Computed values

formula  symmetry  case  theory  remark  result
Mo_W in free-standing monolayer 2H-WSe2  -  -  rev-vdW-DF2  a lower bound, as the guest's own compounds aren't counted; not checked against measurements  formation energy of the neutral defect, W-rich, relative to body-centred cubic Mo -0.38 eV; formation energy of the neutral defect, Se-rich, relative to body-centred cubic Mo -1.86 eV
gaseous MoSCl⁻  -  quintet, anion of: chlorosulfidomolybdenum  PBE0-D3(BJ)//ωB97X-D3(BJ)  -  relative electronic energy of the triplet (quintet = 0) 0.53 eV
HfZrO4  Pc, #7  H_{i}-Al_{Zr} complex, polar orthorhombic phase, Hf and Zr in alternate (001) planes, charge 0, C1 symmetry, local vibrational mode: the highest of 2 found about its light atoms, mainly a stretch of O-H  PBEsol at r²SCAN's lattice  further local modes may be missing; rough, as the stretch pulls hard on its neighbours  wave number within the harmonic approximation 3243 1/cm
GaAs  -  Mg_{Ga}, under the most favourable growth conditions for the dopant, Δμ_Mg = -1.28 eV and Δμ_Ga = -0.85 eV relative to the elemental phases  r²SCAN with HSE06 band edges + a hydrogenic model with r²SCAN's band mass  not checked against measurements  defect formation energy at the valence band maximum (q = 0) 1.07 eV
ZnInGaO4  R3m, #160  Al_{Ga}, RTA, T = 300 K, defect concentration 1×10²⁰ cm⁻³, charge state 0, ordered model  HSE06 (partly with r²SCAN force constants) + T-matrix and Boltzmann transport  the same calculation in r2SCAN missed its lab check; the real, disordered material conducts heat much less well  upper cutoff frequency for 50% of the cumulative phonon thermal conductivity 1.8 THz; phonon MFP at 50% thermal conductivity accumulation 180 nm
gas-phase reaction P(SiH3)Cl2 → PCl2 + SiH3  -  -  a collision-limit estimate on CCSD(T)//PBE0-D3(BJ)  not checked against measurements  upper limit of log10 k∞ (k∞ in s⁻¹) at 200 °C -9.6; upper limit of log10 k∞ (k∞ in s⁻¹) at 300 °C -4.8; upper limit of log10 k∞ (k∞ in s⁻¹) at 400 °C -1.4
wurtzite AlN with B on 4.17% of the cation sites  -  (0001) film at -2% biaxial strain, one quasi-random Al46B2N48 cell, uniform polarization reversal through the layered hexagonal structure  HSE06 on r²SCAN+rVV10 geometries  -  calculated band gap (at the transition state) 5.05 eV
Cu2O(100) with a bridging OH density of 5.6 nm⁻², as a model of the native oxide on Cu  -  reaction C5H7O2* + H2O → Hacac + OH* at a full inhibitor layer of acetylacetone (enol) (bound by Hacac + OH* → C5H7O2* + H2O; 2.8 per nm²), A = 1.43 nm², P = 10 Pa  transition-state theory on HSE06-D3(BJ)//r²SCAN+rVV10  r2SCAN+rVV10 missed its lab check on layers' densities and losses  kB T² d ln k_des/dT for the gaseous product at 250 °C 0.63 eV; log10[k_des(product) (s⁻¹)] at 250 °C 11.2
gaseous BCl(OH2)  -  name: aquachloroboron  ωB97X-D3(BJ)  -  B Hirshfeld charge 0.06 e; Cl Hirshfeld charge 0.03 e; Hirshfeld charge on the aqua ligand -0.08 e
the aqueous cleavage of the Si-H bond of SiH(SiH3)2-H (a cluster model of silicon) by water  -  4 further explicit waters, in pure water, associative path  ωB97M-V/C-PCM//B3LYP-D4  this method missed its lab check; the change with temperature is unreliable  log10 k (Eyring, per bond, k in s⁻¹, 80 °C, pure water) -8.8; log10 k (Eyring, per bond, k in s⁻¹, 160 °C, pure water) -6.6
free-standing (110) film of 5 cation layers cut from zinc blende (F-43m) AlN  -  Miller indices referred to a 4.4 × 4.4 × 4.4 Å cell, clean surface  r²SCAN+rVV10  not checked against measurements; the k-mesh can miss a band edge  mean ionization potential (IP) of the top and bottom surfaces 5.66 eV; electron affinity averaged over both surfaces 2.87 eV; calculated band gap (counting any surface states) 2.79 eV
the reaction cyclo[C(CH(CH2)(CH3))CHCC(CH3)(O)CHCH]* → cyclo[C(CH(CH2)2)CHCC(CH3)(O)CHCH]* + H* on Ru(10-15)  -  -  harmonic transition-state theory on optB88-vdW//rev-vdW-DF2  the same calculation in rev-vdW-DF2 missed its lab check on barriers  log₁₀ of the forward rate constant kf (s⁻¹) at 200 °C 4.3; log₁₀ of the forward rate constant kf (s⁻¹) at 300 °C 5.8; log₁₀ of the forward rate constant kf (s⁻¹) at 400 °C 6.8; log10 of the site-normalized backward rate constant in s⁻¹ at unit coverages, 300 °C 6.0
Cl on S's site near the interface of amorphous HfO2 on monolayer MoS2  -  1.3 Å from interface 1, on the MoS2 monolayer side  TASK  one site in one model; a metastable level in HSE06; includes a wider rearrangement of the stack; a broken-symmetry spin state; its depth differs with its charge; the same calculation in HSE06 missed its lab check  (-1/-2) charge transition level above the VBM of monolayer MoS2 1.43 eV
amorphous InGaO_x (In/Ga = 2/1)  -  O atom (bonded to 2 In and 1 Ga; to 3 In and 1 Ga without the defect; 2.21 Å from the defect) at an O vacancy (charge +2; the missing O was bonded to 3 In and 1 Ga; nearest metals Ga at 2.1 Å, In at 2.4 Å, In at 2.6 Å, Ga at 3.2 Å and In at 3.3 Å)  r2SCAN meta-GGA  not checked against measurements; a learned potential made the glass; without the cell's charged background, about 0.2 eV higher per unit of positive charge; with the core hole its sign may differ  initial-state O 1s binding energy relative to the average for oxygen in the defect-free film 0.28 eV; initial-state ΔBE(O 1s) vs. the same atom without the defect 0.38 eV
electron-impact dissociative attachment of GeHI3 gas forming GeI3 and H⁻  -  -  CCSD(T)//ωB97X-D3(BJ)  not checked against measurements  0 K thermochemical limit for the reaction 2.29 eV
Σ3 (22-1)/(001)[1-10] asymmetric tilt grain boundary in rock-salt TiN  -  -  LAK + Landauer transport  the same calculation in r2SCAN missed its lab check on pure metals' clean boundaries  specific resistance 1.57 fΩ m²; R̄ (incident from (22-1) grain) 67.9 %; R̄ (incident from (001) grain) 63.0 %; Landauer conductance per unit area 0.4182 ×10¹⁵ S/m²